First-principles data

Calculations on antiperovskite Sc3InN [Pm-3m] with GGA-PBEsol yield an ω_log of 30.7 meV and a product λ⟨ω²⟩ of EPC constant and mean square phonon frequency of 203 meV².
Calculations on the sodium gallium germanide NaGa₂Ge₂ [I4/mmm] with GGA-PBEsol yield an ω_log of 8.4 meV, a London magnetic penetration depth of the defect-free crystal of 45 nm, a superconducting coherence length in the clean limit of 261 nm, a relative spread of the superconducting gap Δk across the Fermi surface of 34 % and a product λ⟨ω²⟩ of EPC constant and mean square phonon frequency of 127 meV².
Calculations on the hafnium beryllium boride HfBeB [Pmmm] with GGA-PBEsol yield an ω_log of 31.2 meV, a London magnetic penetration depth of the defect-free crystal of 44 nm, a superconducting coherence length in the clean limit of 384 nm, a relative spread of the superconducting gap Δk across the Fermi surface of 44 % and a product λ⟨ω²⟩ of EPC constant and mean square phonon frequency of 1084 meV².
With GGA-PBEsol, we obtain for the lithium magnesium arsenide Li₂Mg₃As₃ [I4̄m2] an ω_log of 6.7 meV, a London magnetic penetration depth of the defect-free crystal of 99 nm, a superconducting coherence length in the clean limit of 434 nm and a product λ⟨ω²⟩ of EPC constant and mean square phonon frequency of 166 meV².
With GGA-PBEsol, we obtain for B₂CErPt₂ [I4/mmm] an ω_log of 15.1 meV, a London magnetic penetration depth of the defect-free crystal of 58 nm, a superconducting coherence length in the clean limit of 17 nm, a relative spread of the superconducting gap Δk across the Fermi surface of 45 % and a product λ⟨ω²⟩ of EPC constant and mean square phonon frequency of 1548 meV².
With GGA-PBEsol, we obtain for La2CuSi3 [P-6m2] an ω_log of 19.1 meV, a London magnetic penetration depth of the defect-free crystal of 66 nm, a superconducting coherence length in the clean limit of 425 nm, a relative spread of the superconducting gap Δk across the Fermi surface of 62 % and a product λ⟨ω²⟩ of EPC constant and mean square phonon frequency of 307 meV².
With GGA-PBEsol, we obtain for the rhodium platinum phosphide Rh₃PtP₂ [P4̄m2] an ω_log of 18.6 meV and a product λ⟨ω²⟩ of EPC constant and mean square phonon frequency of 87 meV².
Calculations on intermetallic Ra₃Pd₂PtCd₃ [P6̄2m] with GGA-PBEsol yield an ω_log of 6.3 meV and a product λ⟨ω²⟩ of EPC constant and mean square phonon frequency of 17 meV².
Calculations on fluorite-type AuGa₂ with GGA-PBEsol yield an ω_log of 8.9 meV, a London magnetic penetration depth of the defect-free crystal of 32 nm, a superconducting coherence length in the clean limit of 1407 nm and a product λ⟨ω²⟩ of EPC constant and mean square phonon frequency of 89 meV².
With GGA-PBEsol, we obtain for Tl3Cu2Se3 [P4mm] an ω_log of 7.1 meV and a product λ⟨ω²⟩ of EPC constant and mean square phonon frequency of 31 meV².
With GGA-PBEsol, we obtain for B2 MgAu [Pm-3m] an ω_log of 8.0 meV and a product λ⟨ω²⟩ of EPC constant and mean square phonon frequency of 68 meV².
With GGA-PBEsol, we obtain for La5Mg [R32] an ω_log of 6.3 meV, a London magnetic penetration depth of the defect-free crystal of 123 nm, a superconducting coherence length in the clean limit of 25 nm, a relative spread of the superconducting gap Δk across the Fermi surface of 21 % and a product λ⟨ω²⟩ of EPC constant and mean square phonon frequency of 64 meV².
Calculations on intermetallic Au₂BeGaPb [P4/nmm] with GGA-PBEsol yield an ω_log of 3.9 meV, a London magnetic penetration depth of the defect-free crystal of 45 nm, a superconducting coherence length in the clean limit of 95 nm, a relative spread of the superconducting gap Δk across the Fermi surface of 16 % and a product λ⟨ω²⟩ of EPC constant and mean square phonon frequency of 174 meV².
With GGA-PBEsol, we obtain for fluorite-type PtSn₂ an ω_log of 9.3 meV and a product λ⟨ω²⟩ of EPC constant and mean square phonon frequency of 46 meV².
Calculations on the rhodium copper hydride Rh₂CuH₃ [P3̄m1] with GGA-PBEsol yield an ω_log of 28.2 meV, a London magnetic penetration depth of the defect-free crystal of 43 nm, a superconducting coherence length in the clean limit of 2258 nm and a product λ⟨ω²⟩ of EPC constant and mean square phonon frequency of 871 meV².
With GGA-PBEsol, we obtain for intermetallic La₂Th [P6₃mc] an ω_log of 7.5 meV, a London magnetic penetration depth of the defect-free crystal of 74 nm, a superconducting coherence length in the clean limit of 29 nm, a relative spread of the superconducting gap Δk across the Fermi surface of 20 % and a product λ⟨ω²⟩ of EPC constant and mean square phonon frequency of 80 meV².
Calculations on the palladium platinum lead germanide PdPt₄PbGe [P4/mmm] with GGA-PBEsol yield an ω_log of 9.4 meV and a product λ⟨ω²⟩ of EPC constant and mean square phonon frequency of 16 meV².
With GGA-PBEsol, we obtain for the palladium copper silver hydride Pd₂CuAgH₂ [Cmmm] an ω_log of 35.0 meV, a London magnetic penetration depth of the defect-free crystal of 39 nm, a superconducting coherence length in the clean limit of 7459 nm and a product λ⟨ω²⟩ of EPC constant and mean square phonon frequency of 1149 meV².
Calculations on the lutetium rhodium hydride LuRhH₃ [Pm3̄m] with GGA-PBEsol yield an ω_log of 19.7 meV, a London magnetic penetration depth of the defect-free crystal of 44 nm, a superconducting coherence length in the clean limit of 103 nm, a relative spread of the superconducting gap Δk across the Fermi surface of 17 % and a product λ⟨ω²⟩ of EPC constant and mean square phonon frequency of 1477 meV².
Calculations on Ru2Pd2Be3 [I4/mmm] with GGA-PBEsol yield an ω_log of 25.4 meV, a London magnetic penetration depth of the defect-free crystal of 56 nm, a superconducting coherence length in the clean limit of 202 nm, a relative spread of the superconducting gap Δk across the Fermi surface of 82 % and a product λ⟨ω²⟩ of EPC constant and mean square phonon frequency of 438 meV².
With GGA-PBEsol, we obtain for AgSTe [P2₁3] an ω_log of 8.6 meV, a London magnetic penetration depth of the defect-free crystal of 79 nm, a superconducting coherence length in the clean limit of 51 nm, a relative spread of the superconducting gap Δk across the Fermi surface of 29 % and a product λ⟨ω²⟩ of EPC constant and mean square phonon frequency of 171 meV².
Calculations on Pd4H3 [R-3m] with GGA-PBEsol yield an ω_log of 31.2 meV, a London magnetic penetration depth of the defect-free crystal of 38 nm, a superconducting coherence length in the clean limit of 441 nm, a relative spread of the superconducting gap Δk across the Fermi surface of 86 % and a product λ⟨ω²⟩ of EPC constant and mean square phonon frequency of 861 meV².
Calculations on rock-salt LuS with GGA-PBEsol yield an ω_log of 11.5 meV, a London magnetic penetration depth of the defect-free crystal of 35 nm, a superconducting coherence length in the clean limit of 257 nm, a relative spread of the superconducting gap Δk across the Fermi surface of 54 % and a product λ⟨ω²⟩ of EPC constant and mean square phonon frequency of 199 meV².
With GGA-PBEsol, we obtain for intermetallic TaPt₂ [Immm] an ω_log of 13.7 meV, a London magnetic penetration depth of the defect-free crystal of 38 nm, a superconducting coherence length in the clean limit of 2598 nm and a product λ⟨ω²⟩ of EPC constant and mean square phonon frequency of 91 meV².
Calculations on intermetallic BaCuAg [P6̄m2] with GGA-PBEsol yield an ω_log of 8.8 meV and a product λ⟨ω²⟩ of EPC constant and mean square phonon frequency of 24 meV².
With r²SCAN, we obtain for AlBMo MAB phase an ω_log of 31.8 meV and a r2SCAN product λ⟨ω²⟩ of EPC constant and mean square phonon frequency of 382 meV².
With GGA-PBEsol, we obtain for fluorite-type Al₂Cu [Fm3̄m] an ω_log of 25.7 meV and a product λ⟨ω²⟩ of EPC constant and mean square phonon frequency of 234 meV².
With GGA-PBEsol, we obtain for Zn2Al [P63/mmc] an ω_log of 15.4 meV, a London magnetic penetration depth of the defect-free crystal of 29 nm, a superconducting coherence length in the clean limit of 4135 nm and a product λ⟨ω²⟩ of EPC constant and mean square phonon frequency of 175 meV².
With GGA-PBEsol, we obtain for ordered Ba₀.₇₅Sr₀.₂₅ [Pm3̄m] an ω_log of 4.4 meV, a London magnetic penetration depth of the defect-free crystal of 101 nm, a superconducting coherence length in the clean limit of 847 nm and a product λ⟨ω²⟩ of EPC constant and mean square phonon frequency of 15 meV².
Calculations on the thorium rhodium germanide ThRhGe₃ [I4mm] with GGA-PBEsol yield an ω_log of 12.7 meV and a product λ⟨ω²⟩ of EPC constant and mean square phonon frequency of 89 meV².
Calculations on the potassium cobalt arsenide KCo₂As₂ [I4/mmm] with GGA-PBEsol yield an ω_log of 16.4 meV and a product λ⟨ω²⟩ of EPC constant and mean square phonon frequency of 87 meV².
Calculations on LiPd2H2 [P-3m1] with GGA-PBEsol yield an ω_log of 32.0 meV and a product λ⟨ω²⟩ of EPC constant and mean square phonon frequency of 1439 meV².